the aqueous cleavage of the Hf-N bond of HfF3-NHHf(OH)3 (a cluster model of the oxidised surface of a nitride of Hf) by HF with H3O⁺, 3 further explicit waters, etchant at 1 mol/L, its parts already together, a path on which the metal first binds the new group | r2SCAN-D4/SMD//B3LYP-D4 (remark: this method missed its lab check; the change with temperature is unreliable; the metal has fewer neighbors than in many solids, so may react far more easily than its film; the metal may hold too few waters; ωB97M-V's barriers on metals are below measured ones; forms with a further bridge, which can be much lower, were left out) | per-bond log10 TST rate (rate in s⁻¹) for 1 M preassociated etchant at T = 80 °C: 6.2
aqueous cleavage of the Hf-O bond of Hf(OH)3-OY(OH)2(H2O) (a cluster model of doped or mixed HfO2) by water, +3 explicit H2O, pure H2O, hydrolysis | PBE0-D3(BJ)/SMD//B3LYP-D4 (remark: this method missed its lab check; the change with temperature is unreliable; the metal has fewer neighbors than in many solids, so may react far more easily than its film; the metal may hold too few waters; ωB97M-V's barriers on metals are below measured ones; forms with a further bridge, which can be much lower, were left out) | log10 of the per-bond transition state theory rate in s⁻¹ at 80 °C in pure H2O: 5.5 | log10 of the per-bond transition state theory rate in s⁻¹ at 160 °C in pure H2O: 7.0
breaking of the Ge-H bond of GeH<sub>3</sub>-H by HF<sub>2</sub>⁻ ions accompanied by NH<sub>4</sub>⁺ in aqueous solution, direct mechanism with no adduct intermediate, 3 additional explicit waters, preformed etchant complex at 1 mol/L | PBE0-D3(BJ)/SMD//B3LYP-D4 (remark: this method missed its lab check; the change with temperature is unreliable; ωB97M-V's barriers for Ge and SiGe are far above those from measured etch rates) | per-bond log10 TST rate (rate in s⁻¹) for 1 M preassociated etchant at T = 80 °C: -6.3
H<sub>2</sub>F<sub>3</sub>⁻-mediated cleavage of the Si–O bond of Si(OH)<sub>2</sub>-O in cyclic Si(OH)<sub>2</sub>O(SiH<sub>2</sub>O)<sub>2</sub>, a molecular model of strained SiO<sub>2</sub>, in water, plus 3 explicit H2O, etchant conc. 1 M, proceeding associatively | ωB97M-V/C-PCM//B3LYP-D4 (remark: this method missed its lab check; the change with temperature is unreliable) | common logarithm of the transition-state theory (TST) rate per bond per second in 1 molar etchant at 80 °C: 2.0
Si–Si bond cleavage in the SiGe cluster model Si(OH)<sub>3</sub>-Si(SiH<sub>3</sub>)(GeH<sub>3</sub>)<sub>2</sub> by OH⁻ in aqueous solution, plus 3 explicit H2O, etchant conc. 1 M, proceeding associatively | LC-ωPBE-D3(BJ)/SMD//B3LYP-D4 (remark: this method missed its lab check; the change with temperature is unreliable) | common logarithm of the transition-state theory (TST) rate per bond per second in 1 molar etchant at 80 °C: 4.8
breaking of the Al-O bond in a cluster model of Al2O3, AlCl2(H2O)-OAl(OH)2(H2O), on reaction with F⁻ in the aqueous phase, pathway with the entering group first bound to the metal, at 1 M etchant with 3 more explicit waters | r2SCAN-D4/SMD//B3LYP-D4 (remark: this method missed its lab check; the change with temperature is unreliable; the metal has fewer neighbors than in many solids, so may react far more easily than its film; the metal may hold too few waters; ωB97M-V's barriers on metals are below measured ones; forms with a further bridge, which can be much lower, were left out) | common logarithm of the transition-state theory (TST) rate per bond per second in 1 molar etchant at 80 °C: 6.1
wet-etch step in which H<sub>3</sub>PO<sub>4</sub> in water breaks the Ga-P bond of the GaP cluster model Ga(OH)<sub>2</sub>(H<sub>2</sub>O)-PH<sub>2</sub>, no added explicit waters, c(etchant) = 1 mol dm⁻³, path starting with coordination of the new group to the metal | LC-ωPBE-D3(BJ)/SMD//B3LYP-D4 (remark: this method missed its lab check; the change with temperature is unreliable; the metal has fewer neighbors than in many solids, so may react far more easily than its film; the metal may hold too few waters; ωB97M-V's barriers on metals are below measured ones) | common logarithm of the transition-state theory (TST) rate per bond per second in 1 molar etchant at 80 °C: 5.8 | common logarithm of the transition-state theory (TST) rate per bond per second in 1 molar etchant at 160 °C: 7.1
Ge–Ge oxidation by H<sub>2</sub>SO<sub>5</sub>(aq) in the GeH<sub>2</sub>(OH)-GeH<sub>3</sub> cluster model of Ge, 1 mol dm⁻³ preassociated etchant, 3 further water molecules treated explicitly, oxidation in more than one elementary step | PBE0-D3(BJ)/SMD//B3LYP-D4 (remark: this method missed its lab check; the change with temperature is unreliable; B3LYP-D4 and ωB97M-V disagree, so the saddle may be misplaced; ωB97M-V's barriers for Ge and SiGe are far above those from measured etch rates) | per-bond log10 TST rate (rate in s⁻¹) for 1 M preassociated etchant at T = 80 °C: -2.4 | per-bond log10 TST rate (rate in s⁻¹) for 1 M preassociated etchant at T = 130 °C: -1.6
aqueous cleavage of the Si-N bond of Si(OPO(OH)2)(OH)2-NHSiH3 (a cluster model of nitride in phosphoric acid) by HF with H3PO4, microsolvated by 3 additional H2O, c(preassociated etchant) = 1 mol/L, associative path | LC-ωPBE-D3(BJ)/SMD//B3LYP-D4 (remark: this method missed its lab check; the change with temperature is unreliable; ωB97M-V's Si-N barriers are far below those from measured etch rates) | per-bond log10 TST rate (rate in s⁻¹) for 1 M preassociated etchant at T = 80 °C: 3.3 | per-bond log10 TST rate (rate in s⁻¹) for 1 M preassociated etchant at T = 160 °C: 5.1
the aqueous cleavage of the Si-O bond of Si(OH)3-OH by water (helped by F⁻), 3 further explicit waters, etchant at 1 mol/L, associative path | ωB97M-V/C-PCM//B3LYP-D4 (remark: this method missed its lab check; the change with temperature is unreliable) | common logarithm of the transition-state theory (TST) rate per bond per second in 1 molar etchant at 80 °C: -0.9
scission of the Ge–O linkage in Ge(GeH<sub>3</sub>)(OH)<sub>2</sub>–OGeH<sub>3</sub> (cluster representing the native oxide on Ge) by H<sub>3</sub>PO<sub>4</sub> in water, plus 3 explicit H2O, etchant conc. 1 M, proceeding associatively | PBE0-D3(BJ)/SMD//B3LYP-D4 (remark: this method missed its lab check; the change with temperature is unreliable) | common logarithm of the transition-state theory (TST) rate per bond per second in 1 molar etchant at 80 °C: 4.4 | common logarithm of the transition-state theory (TST) rate per bond per second in 1 molar etchant at 160 °C: 3.8
the aqueous oxidation of the Ge-Ge bond of Ge(OH)2-Ge on an edge of a ten-atom cage cut from germanium and capped with H, as on a (100) face (a cluster model of germanium) by HO2⁻, 3 further explicit waters, etchant at 1 mol/L, multistep oxidation | r2SCAN-D4/SMD//B3LYP-D4 (remark: this method missed its lab check; the change with temperature is unreliable; ωB97M-V's barriers for Ge and SiGe are far above those from measured etch rates) | common logarithm of the transition-state theory (TST) rate per bond per second in 1 molar etchant at 80 °C: 6.7
Si-O scission of Si(C<sub>6</sub>H<sub>5</sub>)(OH)<sub>2</sub>-OSiH<sub>3</sub> by H2O aided by H<sub>3</sub>PO<sub>4</sub> in water, modelling a low-k film or a silane-derived monolayer, plus 3 explicit H2O, etchant conc. 1 M, proceeding associatively | LC-ωPBE-D3(BJ)/SMD//B3LYP-D4 (remark: this method missed its lab check; the change with temperature is unreliable) | common logarithm of the transition-state theory (TST) rate per bond per second in 1 molar etchant at 80 °C: -1.0 | common logarithm of the transition-state theory (TST) rate per bond per second in 1 molar etchant at 160 °C: -0.7
the aqueous cleavage of the Sc-N bond of ScF2(H2O)-NHSc(OH)2(H2O) (a cluster model of ScN) by water, 3 further explicit waters, in pure water, hydrolysis | PBE0-D3(BJ)/SMD//B3LYP-D4 (remark: this method missed its lab check; the change with temperature is unreliable; the metal has fewer neighbors than in many solids, so may react far more easily than its film; the metal may hold too few waters; ωB97M-V's barriers on metals are below measured ones; forms with a further bridge, which can be much lower, were left out) | log10 of the per-bond transition state theory rate in s⁻¹ at 80 °C in pure H2O: 6.0 | log10 of the per-bond transition state theory rate in s⁻¹ at 160 °C in pure H2O: 7.4
Zr(OH)<sub>3</sub>-NH<sub>2</sub> + HCl reaction in water (Zr–N cleavage, cluster model of an oxidized Zr nitride surface), 1 M pre-complexed etchant, +3 explicit H2O, new metal-ligand bond forms first | LC-ωPBE-D3(BJ)/SMD//B3LYP-D4 (remark: this method missed its lab check; the change with temperature is unreliable; the metal has fewer neighbors than in many solids, so may react far more easily than its film; the metal may hold too few waters; ωB97M-V's barriers on metals are below measured ones) | per-bond log10 TST rate (rate in s⁻¹) for 1 M preassociated etchant at T = 80 °C: 4.7
reaction of Si(NH<sub>2</sub>)<sub>2</sub>(OH)-NH<sub>2</sub> (Si3N4 cluster model) with two HF in water to break the Si–N bond, microsolvated by 3 additional H2O, c(preassociated etchant) = 1 mol/L, associative path | r2SCAN-D4/SMD//B3LYP-D4 (remark: this method missed its lab check; the change with temperature is unreliable; ωB97M-V's Si-N barriers are far below those from measured etch rates) | per-bond log10 TST rate (rate in s⁻¹) for 1 M preassociated etchant at T = 80 °C: 6.0
hydrolysis of the Ge-Ge bond in GeH<sub>2</sub>(GeH<sub>3</sub>)-GeH<sub>3</sub> (a cluster model of germanium) in aqueous solution, etchant at 1 mol/L, no additional explicit waters, direct adduct-free path | PBE0-D3(BJ)/SMD//B3LYP-D4 (remark: this method missed its lab check; the change with temperature is unreliable; ωB97M-V's barriers for Ge and SiGe are far above those from measured etch rates) | log10 of the per-bond transition state theory rate in s⁻¹ at 80 °C in pure H2O: -16.8 | log10 of the per-bond transition state theory rate in s⁻¹ at 160 °C in pure H2O: -12.0
Ge-H bond of GeH<sub>3</sub>-H cleaved by HF with H<sub>3</sub>O⁺ in water, direct mechanism with no adduct intermediate, 3 additional explicit waters, preformed etchant complex at 1 mol/L | PBE0-D3(BJ)/SMD//B3LYP-D4 (remark: this method missed its lab check; the change with temperature is unreliable; ωB97M-V's barriers for Ge and SiGe are far above those from measured etch rates) | per-bond log10 TST rate (rate in s⁻¹) for 1 M preassociated etchant at T = 80 °C: -7.2
aqueous-phase hydrolysis of the Ge-Si linkage by water in the GeH<sub>2</sub>(SiH<sub>3</sub>)-SiH<sub>3</sub> cluster representing SiGe, in water alone, 1 additional explicit solvent water, direct route with no adduct | DLPNO-CCSD(T)/CBS//B3LYP-D4 plus ωB97M-V/SMD solvation (remark: this method missed its lab check; the change with temperature is unreliable; ωB97M-V's barriers for Ge and SiGe are far above those from measured etch rates) | log10 of the per-bond transition state theory rate in s⁻¹ at 80 °C in pure H2O: -21.3 | log10 of the per-bond transition state theory rate in s⁻¹ at 160 °C in pure H2O: -16.1
oxidation of the Ga–Sb bond in the GaSb cluster model Ga(OH)<sub>2</sub>(H<sub>2</sub>O)-SbH<sub>2</sub> by H<sub>2</sub>O<sub>2</sub> in aqueous solution, extra explicit H2O: 3, etchant: 1 mol/L, reaction type: multistep oxidation | ωB97M-V/SMD//B3LYP-D4 (remark: this method missed its lab check; the change with temperature is unreliable; B3LYP-D4 and ωB97M-V disagree, so the saddle may be misplaced; probably too high, as this functional overestimates saddles with a long O-O bond; the metal has fewer neighbors than in many solids, so may react far more easily than its film; the metal may hold too few waters; ωB97M-V's barriers on metals are below measured ones) | common logarithm of the transition-state theory (TST) rate per bond per second in 1 molar etchant at 80 °C: -4.6
aqueous Si-O scission with HF<sub>2</sub>⁻ as the etching species (SiF<sub>3</sub>-OSi(OH)<sub>3</sub> cluster for SiO<sub>2</sub>), no further explicit waters, etchant at 1 mol/L, associative path | r2SCAN-D4/SMD//B3LYP-D4 (remark: this method missed its lab check; the change with temperature is unreliable; with so few waters the barrier may be far off) | common logarithm of the transition-state theory (TST) rate per bond per second in 1 molar etchant at 80 °C: 5.4
Si–N bond-breaking reaction between HF<sub>2</sub>⁻ and a cluster mimicking silicon nitride (SiF<sub>3</sub>-NHSiH<sub>3</sub>) under aqueous conditions, plus 6 explicit H2O, etchant conc. 1 M, proceeding associatively | r2SCAN-D4/SMD//B3LYP-D4 (remark: this method missed its lab check; the change with temperature is unreliable; rough, as its top isn't a saddle; ωB97M-V's Si-N barriers are far below those from measured etch rates) | common logarithm of the transition-state theory (TST) rate per bond per second in 1 molar etchant at 80 °C: 6.5
aqueous cleavage of the Si-O bond of SiF-O at a corner of the cube Si8O12, whose other corners bear H (a cluster model of SiO2) by OH⁻, plus 3 explicit H2O, etchant conc. 1 M, proceeding associatively | LC-ωPBE-D3(BJ)/SMD//B3LYP-D4 (remark: this method missed its lab check; the change with temperature is unreliable) | common logarithm of the transition-state theory (TST) rate per bond per second in 1 molar etchant at 80 °C: 2.2
Si–N bond-breaking reaction of Si(NH<sub>2</sub>)<sub>2</sub>(OH)-N(SiH<sub>3</sub>)<sub>2</sub> (a cluster representing silicon nitride) with HF and H<sub>3</sub>PO<sub>4</sub> in water, microsolvated by 3 additional H2O, c(preassociated etchant) = 1 mol/L, associative path | r2SCAN-D4/SMD//B3LYP-D4 (remark: this method missed its lab check; the change with temperature is unreliable; probably overstates the barrier, as another protonated group would leave first; ωB97M-V's Si-N barriers are far below those from measured etch rates) | per-bond log10 TST rate (rate in s⁻¹) for 1 M preassociated etchant at T = 80 °C: 6.4 | per-bond log10 TST rate (rate in s⁻¹) for 1 M preassociated etchant at T = 160 °C: 7.8
Si–H bond cleavage in the silicon cluster model SiH(SiH<sub>3</sub>)(OH)-H by HF<sub>2</sub>⁻ in aqueous solution, plus 3 explicit H2O, etchant conc. 1 M, proceeding associatively | PBE0-D3(BJ)/SMD//B3LYP-D4 (remark: this method missed its lab check; the change with temperature is unreliable) | common logarithm of the transition-state theory (TST) rate per bond per second in 1 molar etchant at 80 °C: 2.8
Si-C bond-breaking step in wet etching of low-k SiCOH (modeled by the Si(OH)<sub>3</sub>-CH<sub>3</sub> cluster) by HF in water, no further explicit waters, etchant at 1 mol/L, associative path | LC-ωPBE-D3(BJ)/SMD//B3LYP-D4 (remark: this method missed its lab check; the change with temperature is unreliable) | common logarithm of the transition-state theory (TST) rate per bond per second in 1 molar etchant at 80 °C: -11.8
Si-C bond-breaking step in wet etching of low-k SiCOH (modeled by the Si(OSiH<sub>3</sub>)<sub>2</sub>(OH)-CH<sub>3</sub> cluster) by H<sub>3</sub>PO<sub>4</sub> in water, 3 additional explicit water molecules, 1 M etchant, direct pathway without adduct formation | r2SCAN-D4/SMD//B3LYP-D4 (remark: this method missed its lab check; the change with temperature is unreliable) | common logarithm of the transition-state theory (TST) rate per bond per second in 1 molar etchant at 80 °C: -14.6 | common logarithm of the transition-state theory (TST) rate per bond per second in 1 molar etchant at 160 °C: -11.8
Si-H bond scission in Si(OSiH<sub>3</sub>)(SiH<sub>3</sub>)<sub>2</sub>-H by OH⁻ with N(CH<sub>3</sub>)<sub>4</sub>⁺ in aqueous solution (model of silicon's native oxide), microsolvated by 3 additional H2O, c(preassociated etchant) = 1 mol/L, associative path | ωB97M-V/C-PCM//B3LYP-D4 (remark: this method missed its lab check; the change with temperature is unreliable; rough, as its top isn't a saddle) | per-bond log10 TST rate (rate in s⁻¹) for 1 M preassociated etchant at T = 80 °C: 6.5
O-O-bond-conserving cleavage of the Si-N bond of Si(NH<sub>2</sub>)<sub>2</sub>(OH)-N(SiH<sub>3</sub>)<sub>2</sub> by anionic HO<sub>2</sub>⁻ in water (cluster model of silicon nitride), plus 3 explicit H2O, etchant conc. 1 M, proceeding associatively | ωB97M-V/C-PCM//B3LYP-D4 (remark: this method missed its lab check; the change with temperature is unreliable; ωB97M-V's Si-N barriers are far below those from measured etch rates) | common logarithm of the transition-state theory (TST) rate per bond per second in 1 molar etchant at 80 °C: 1.6
the aqueous cleavage of the Si-Si bond of Si(OH)3-Si(SiH3)3 (a cluster model of silicon) by HF2⁻, 3 further explicit waters, etchant at 1 mol/L, associative path | PBE0-D3(BJ)/SMD//B3LYP-D4 (remark: this method missed its lab check; the change with temperature is unreliable) | common logarithm of the transition-state theory (TST) rate per bond per second in 1 molar etchant at 80 °C: 3.8